Calculated properties

rock salt NaF, (001)-plane biaxial strain: +1.6%, cell clamped out of plane by PBEsol => static permittivity 6; vs experimental value: unstrained NaF (Fm-3m): static permittivity = 5.3
ZrVS3Se (space group Pm, No. 6), uniaxial [010] strain of +1.5% by rVV10 => volume 21 Å³/atom